DFT results

- H3PO4-assisted aqueous hydrolysis of the Si-Si bond of Si(OH)2-Si on a cage edge, in a ten-atom silicon cluster model capped with H mimicking a (100) face, 3 additional explicit water molecules, 1 M etchant, associative mechanism: LC-ωPBE-D3(BJ)/SMD//B3LYP-D4 (remark: this method missed its lab check) reactant-complex free energy at 25 °C, referenced to the free reactants 14.7 kJ/mol, ΔG of TS1 for Si-O bond formation at 25 °C with respect to the separate reactants 71.6 kJ/mol, G(first intermediate, adduct) − G(separated reactants) at 25 °C 68.1 kJ/mol, G(TS2) − G(separated reactants) for Si–Si cleavage with H transfer at 25 °C 99.0 kJ/mol, Gibbs energy of the 2nd intermediate with respect to the infinitely separated reactants at 25 °C (bond ruptured, new group attached to the centre) 92.6 kJ/mol, ΔG(separated reactants → H-transfer TS3) at 25 °C 87.3 kJ/mol
- NH2/NH-terminated a-Si3N4 (4.3 NH2 nm⁻², 4.3 NH nm⁻²), etch step (*N)2Si(OH)2 + H2O(g) → (*N)Si(OH)3 + *NH (H2O breaking the Si-N back bond; once the site has reacted with 1 H2O), central Si with r(Si–O) = 1.65, 1.66 Å and r(Si–N) = 1.74, 1.74 Å before reaction, scissile bond 1.74 Å, A_cell = 1.16 nm²: rev-vdW-DF2//r2SCAN+rVV10 (remark: not checked against measurements; its edge-sharing tetrahedra may be unusually reactive; one patch of a glass that a learned potential made; one site of one small amorphous model; the surface is metastable, as it has a lower form) energy of the product state with respect to the non-interacting reactants -0.40 eV
- dissociation of adsorbed SiH3N(CH3)2 into SiH2N(CH3)2* and H* on Si-terminated Mo3Si(110) bearing 3.0 CO per nm², lateral cell area: 1.35 nm²: rev-vdW-DF2 (remark: this method missed its lab check on clean surfaces' barriers) intrinsic activation energy of the surface step, from the adsorbed reactant 0.13 eV, apparent activation energy relative to the gas-phase reactant -2.17 eV, TS energy shift, covered minus clean surface, gas-referenced -0.04 eV
- a-In–Ga–Zn–O with cation ratio In:Ga:Zn = 2:1:2, Zn atom (neighbours O at 1.85, 1.94, 2.02 and 2.04 Å; nearest metal Zn at 2.84 Å; 2.36 Å from the defect) at an O vacancy (charge +2; the missing O was bonded to 1 In, 1 Ga and 2 Zn; nearest metals Ga at 2.1 Å, Zn at 2.4 Å, In at 2.6 Å, Zn at 2.8 Å and In at 3.1 Å): r2SCAN meta-GGA (remark: such values missed their lab check; a learned potential made the glass; includes a lasting rearrangement of the glass) C_Q (e²qQ/h) of ⁶⁷Zn -29.2 MHz, asymmetry ηQ of the quadrupole coupling tensor 0.71
- iridium interstitial in amorphous SiOCN with 11% hydrogen, averaged over the lowest-energy site in each cell: r2SCAN+rVV10 on r2SCAN geometries (remark: not checked against measurements; the glass is a bond-switching model) (0/+) donor level above the valence band 1.29 eV, (-/0) acceptor level above the valence band 2.55 eV
- Pd(111) (clean surface), ordered monolayer of the carboxylic acid C11H5F17O2 (R-COOH → RCOO* + ½ H2, R = 1H,1H,2H,2H-perfluorodecyl), 3.05 molecules/nm², 1 per cell: rev-vdW-DF2 (remark: this kind of calculation missed its lab check; r2SCAN+rVV10's magnetism here may be an artefact) SAM thickness (uncoated surface's top atom to molecules' top atom, H atoms excluded) 13.0 Å
- BHF2(a) → BF2(a) + H(a) on the Rh(100) facet: rev-vdW-DF2 (remark: this method missed its lab check; no saddle was found on the path) barrier along the proposed path, relative to the adsorbed reactant 0.00 eV, apparent activation energy along the proposed path, relative to the reactant in the gas phase -0.10 eV
- cubic AsB, Au_B: DD-RSH-CAM (remark: spin-orbit coupling matters here, and is left out; less sure for a partly filled d or f shell; a charge may not be stable) (2-/-) double acceptor level above the valence band 1.58 eV, (2-/-) double acceptor level below the conduction band 0.22 eV
- hydroxylated alpha-Al2O3 (1-102) carrying 4.1 × 10¹⁴ terminal and 4.1 × 10¹⁴ bridging OH per cm², band of the O-H stretch of OH bonded to Al (4 modes per cell) at the reacting site before the step O-H* + HfCl4 → O-HfCl3* + HCl, A_cell = 1.2 nm²: r2SCAN+rVV10 d_avg of the bonds involved in the stretching mode 0.958 Å, Cartesian interatomic force constant along the bond 51.0 eV/Å²
- [Ir(C2H8N2)(H2O)4]3+ (solvent: water), octahedral, singlet, ligand bound by 2 amine N; ligand, in any protonation state: ethylenediamine: B3LYP-D4/C-PCM with no outer waters Ir–N(amine) bond length 2.057 Å, shortest bond distance between iridium and an aqua ligand 2.068 Å, longest Ir–O(H2O) bond 2.118 Å
- gas-phase dissociative ionization e⁻ + CoCp(CO)(py) → Co(CO)(py) + Cp⁺ + 2 e⁻, py: pyridine: r2SCAN-D4//ωB97X-D3(BJ) (remark: not checked against measurements; a ground state's spin is unsure) 0 K thermochemical limit for the reaction 10.85 eV
- monoclinic HfO2(-111) fluorinated to 18.3 F atoms/nm², surface F atom (bonded to Hf; 0.5 Å below the adsorbate-free surface's top heavy atom) beside intact adsorbed EtCOOH, surface coverage 0.76 nm⁻²: r2SCAN on r2SCAN+rVV10 geometries (remark: the surface is metastable, as it has a lower form; a bond of the surface opens) ground-state Bader charge of F -0.68 e, Bader charge on F in the core-hole state, including the charge of the hole 0.04 e
- 4H-SiC (P63mc), Mg on Si's site next to Si on C's site, on the quasi-cubic site of C and the quasi-cubic site of Si, net spin 2 μB at charge +2 and 1 μB at charge +1, in a metastable form at charge +1: HISS (remark: one charge is never the lowest (negative U); it has rearranged away from the named sites) mass-weighted atomic displacement between the relaxed +2 and +1 charge states 1.04 amu^½ Å, largest atomic displacement between the +2 and +1 charge states 0.09 Å
- aqueous complexation reaction [Mn(C2H3N3)(H2O)5]2+ + C2H3N3 = [Mn(C2H3N3)2(H2O)4]2+ + H2O, ligand, in any protonation state: 1,2,4-triazole: PBE0-D3(BJ)/SMD//B3LYP-D4 with 12 explicit outer waters (remark: the same calculation in ωB97M-V/SMD missed its lab check; the method's mean absolute error on like measurements is 3.3 log units) lg K for complex formation at 25 °C -0.2
- initially bare Si(100), with buckled dimers (p(2×2)), after adsorbing 6.8 N per nm², 1.18 nm² cell: r2SCAN+rVV10 (remark: a rebuilt layer, which a real surface needn't reach) number of broken back bonds per cell 18
- interstitial H in amorphous In-Hf oxide (In:Hf = 5:1), Fermi level at the conduction band minimum, against ½H2: HSE06 hybrid DFT (remark: a learned potential made the glass; not checked against measurements; some of its traps are shallow in r2SCAN, and may ionise in a larger cell) standard deviation of the formation energy over sites, charge state -1 0.50 eV